First-principles data

r²SCAN+rVV10 predicts that calcium-doped Hf0.5Zr0.5O2 in the polar Pca2_1 phase, Ca on 3.12% of cation sites with compensating V_O on 1.56% of O sites ((001)-oriented film, ε = +2% (biaxial), one Zr16Hf15CaO63 special quasirandom structure, monodomain, x1 along the long cell axis, x3 along P referenced to fluorite) (remark: not checked against measurements) has a stress-form piezoelectric constant (e33) of -1.99 C/m2, a stress-form piezoelectric constant (e31) of -2.67 C/m2, a stress-form piezoelectric constant (e32) of -1.92 C/m2, a stress-form piezoelectric constant (e15) of -0.50 C/m2 and a stress-form piezoelectric constant (e24) of 0.46 C/m2.
r2SCAN meta-GGA predicts that wurtzite AlN with Y on 33.3% of the cation sites ((0001) film at -1% biaxial strain, one quasi-random Al32Y16N48 cell, single domain) (remark: not checked against measurements) has a stress-form piezoelectric constant (e33) of 1.84 C/m2, a stress-form piezoelectric constant (e31) of -0.85 C/m2, a stress-form piezoelectric constant (e15) of -0.51 C/m2 and an e31,eff of a substrate-clamped thin film of -1.81 C/m2.
r2SCAN meta-GGA gives polar orthorhombic ZrO2 (Pca2₁) with N on 6.25% of anion sites, charge-compensated by vacancies on 3.12% of O sites (cell and ions relaxed to zero stress, Zr32O58N4 cell, single-domain state, 1 along the long axis, 3 along P measured from the fluorite phase) (remark: not checked against measurements; the polar phase is strongly distorted; a more distorted form of the stress-free polar phase is lower) a stress-form piezoelectric constant (e33) of -0.26 C/m2, a stress-form piezoelectric constant (e31) of -0.73 C/m2, a stress-form piezoelectric constant (e32) of -0.93 C/m2, a stress-form piezoelectric constant (e15) of 0.05 C/m2 and a stress-form piezoelectric constant (e24) of 1.02 C/m2.
r²SCAN+rVV10 predicts that Zn-Hf co-doped wurtzite GaN with 16.7% Zn and 16.7% Hf on the cation sites ((0001)-oriented film at 0% biaxial strain, single Ga32Zn8Hf8N48 special quasirandom structure, monodomain) (remark: not checked against measurements) has a stress-form piezoelectric constant (e33) of 1.61 C/m2, a stress-form piezoelectric constant (e31) of -0.51 C/m2, a stress-form piezoelectric constant (e15) of -0.28 C/m2 and an e31,eff of a substrate-clamped thin film of -1.20 C/m2.
HSE06 hybrid DFT predicts that polar orthorhombic (Pca21) HfO2 with Ti on 18.8% of the cation sites (stress-free, one quasi-random Hf26Ti6O64 cell, single domain, axis 1 the long one and 3 along the polarization as counted from fluorite) (remark: not checked against measurements; functionals disagree widely) has a stress-form piezoelectric constant (e33) of -2.87 C/m2.
r²SCAN+rVV10 predicts that wurtzite Al0.67Sc0.33N alloyed with Y at 8.33% of the cation sites ((0001)-oriented film at -3% biaxial strain, single Al28Sc16Y4N48 special quasirandom structure, monodomain) (remark: not checked against measurements) has a stress-form piezoelectric constant (e33) of 1.75 C/m2, a stress-form piezoelectric constant (e31) of -0.70 C/m2, a stress-form piezoelectric constant (e15) of -0.54 C/m2 and an e31,eff of a substrate-clamped thin film of -1.58 C/m2.
HSE06 hybrid DFT predicts that wurtzite AlN with Ga on 12.5% of the cation sites and Lu on 12.5% of the cation sites (stress-free, one quasi-random Al36Ga6Lu6N48 cell, single domain) (remark: not checked against measurements) has a stress-form piezoelectric constant (e33) of 1.63 C/m2, a stress-form piezoelectric constant (e31) of -0.62 C/m2, a stress-form piezoelectric constant (e15) of -0.33 C/m2 and an e31,eff of a substrate-clamped thin film of -1.25 C/m2.
r2SCAN meta-GGA gives beryllium-doped Hf0.5Zr0.5O2 in the polar Pca2_1 phase, Be on 3.12% of cation sites with compensating V_O on 1.56% of O sites ((001)-oriented film, ε = 0% (biaxial), one Zr16Hf15BeO63 special quasirandom structure, monodomain, x1 along the long cell axis, x3 along P referenced to fluorite) (remark: not checked against measurements) a stress-form piezoelectric constant (e33) of -1.21 C/m2, a stress-form piezoelectric constant (e31) of -1.59 C/m2, a stress-form piezoelectric constant (e32) of -1.52 C/m2, a stress-form piezoelectric constant (e15) of -0.24 C/m2 and a stress-form piezoelectric constant (e24) of 0.67 C/m2.